[ωB97X-D3(BJ)] the product complex of the gas-phase protolysis Ru(EtCp)2 + HCl → Ru(EtCp)Cl + EtCpH, singlet; EtCpH: 1-ethylcyclopentadiene: S − S(separated reactants) at 298 K and 1 bar = -150.9 J/(mol K), q_Hirshfeld (first reactant fragment) = 0.29 e